Simulation summary

At the r²SCAN+rVV10 level, KYZnCl6 (P-31c) shows an effective mass of conduction electrons within the a–b plane of 1.2 m0 and a conduction-band effective mass along c of 9.2 m0.
According to r²SCAN+rVV10 shifted to the HSE06 gap, orthorhombic Cs2CaZnAs2 (Ibam) has a calculated energy difference ΔE (absorption onset minus band gap) of 0.61 eV, a direct absorption edge (α = 10 μm⁻¹) of 2.56 eV, an absorption coefficient at 589 nm from direct transitions of 0.23 per μm and an ideal solar cell efficiency for a 0.5 μm thick absorber with direct absorption only of 13.1 %.
According to HSE, rhombohedral RbCoAsO4 (R-3) has a calculated minimum direct band gap of 3.77 eV.
According to r²SCAN, tetragonal Sr2PtGa3Al4 (P-4m2) has an ε1 at 633 nm of 7.4 and an Im(ε) at 633 nm of 24.
At the r²SCAN level, tetragonal Nb5Ru10ZnB4 (P4/m) shows an abs(CQ) for B of 0.236 MHz and a highest zero-field quadrupole resonance frequency of the B nuclei of 0.122 MHz.
According to HSE, cubic Cu3SbS4 (P-43m) has a calculated Eg^SOC of 0.00 eV. When Cu3SbS4 (famatinite, I-42m) is measured, the band gap is 0.74 eV (298 K).
At the r²SCAN level, Sr2Sn3O8 (C2/m) shows an elastic modulus c46 of -2.7 GPa.
At the r²SCAN+rVV10 level, Rb2TiSb2Se6 (C2/m) shows a density-of-states mass of conduction electrons of 9.5 m0, a Nc at 300 K of 7.4e+20 cm⁻³, an energy separation to the next conduction band of 0.03 eV, a hole effective mass of 0.24 m0, a m*_DOS,h of 1.0 m0 and a Nv at 300 K of 2.6e+19 cm⁻³.
At the r²SCAN level, CaRh4Ge2 (P42/mnm) shows a volume of 16 Å³ per atom.
According to r²SCAN, tetragonal CaZnIn5 (P4/mmm) has an average net Bader charge per Ca atom of 1.31 e, an average net Bader charge per Zn atom of -0.19 e and an average net Bader charge per In atom of -0.22 e.
According to r²SCAN, Ca2Pd2Cu4P5 (I4/mmm) has a ħω_p (intraband, unscreened) of 3.79 eV, a lowest principal unscreened plasma frequency of 3.64 eV, an energy of the lowest-lying plasmon of 17.24 eV, a solar absorptance of an opaque sample of 54 %, a visible light transmission (VLT) through a 10 nm film of 36 % and an energy width ΔE of the hyperbolic window of 0.00 eV.
According to r²SCAN, cubic MoCr4Ga (F-43m) has a mean Mo Bader volume of 16.3 Å^3, a mean Cr Bader volume of 11.4 Å^3 and a mean Ga Bader volume of 13.8 Å^3.
At the r²SCAN level, Y3Mg4Ni4 (Immm) shows a principal EFG component Vzz at the Mg site of -0.89 ×10²¹ V/m², an asymmetry parameter of the electric field gradient at Mg of 0.43, an abs(CQ) for Mg of 4.26 MHz and a highest zero-field quadrupole resonance frequency of the Mg nuclei of 1.24 MHz.
At the r²SCAN+rVV10 level, RbLaTiS4 (P21/m) shows a CBM effective mass of 2.50 m0.
At the r²SCAN level, monoclinic Mg8Ir2Ag (C2/m) shows a resistivity × MFP, worst axis of 17.8 ×10⁻¹⁶ Ω m².
At the r²SCAN+U level, SrCaMnWO6 (F-43m) shows a density-of-states mass of conduction electrons of 6.9 m0, a Nc at 300 K of 4.5e+20 cm⁻³, an energy offset of the next same-spin conduction band of 0.02 eV, a hole effective mass of 9.3 m0, a m*_DOS,h of 16 m0 and a Nv at 300 K of 1.6e+21 cm⁻³.
At the r²SCAN level, Ta5GaP2 (I4/mcm) shows a nearest-neighbour Ta–P distance of 2.54 Å and a nearest-neighbour Ta–Ga distance of 2.77 Å.
According to r²SCAN shifted to the HSE06 gap, tetragonal Cs2SrP4O12 (I-4) has a direct absorption edge (α = 1 μm⁻¹) of 8.21 eV, a calculated energy difference ΔE (absorption onset minus band gap) of 0.74 eV, a direct absorption edge (α = 10 μm⁻¹) of 9.09 eV, an absorption coefficient at 589 nm from direct transitions of 0.00 per μm and an ideal solar cell efficiency for a 0.5 μm thick absorber with direct absorption only of 0.0 %.
According to r²SCAN, Sr2Cu3Sn5 (Ibam) has a nearest-neighbour Cu–Sn distance of 2.57 Å and a nearest-neighbour Sr–Sn distance of 3.31 Å.
According to r²SCAN+U, monoclinic NaTl3Cu4Te2O12 (C2/m) has an average net Bader charge per Na atom of 0.89 e, an average net Bader charge per Tl atom of 0.77 e, an average net Bader charge per Cu atom of 1.19 e, an average net Bader charge per Te atom of 3.34 e and an average net Bader charge per O atom of -1.22 e.
According to r²SCAN+rVV10, hexagonal SrAs (P-6m2) has an average net Bader charge per Sr atom of 1.40 e and an average net Bader charge per As atom of -1.40 e.
At the r²SCAN level, orthorhombic Sc2Cu (Cmcm) shows a volume of 19 Å³ per atom.
According to HSE, CuSbTeO6 (P-31c) has a calculated minimum direct band gap of 0.13 eV.
At the r²SCAN level, cubic NbV2 (Fd-3m) shows a ħω_p (intraband, unscreened) of 3.32 eV, an energy of the lowest-lying plasmon of 10.24 eV, a solar absorptance of an opaque sample of 37 %, a visible light transmission (VLT) through a 10 nm film of 11 % and an average interband dielectric loss factor ε″ over the 800–2500 nm band of 48.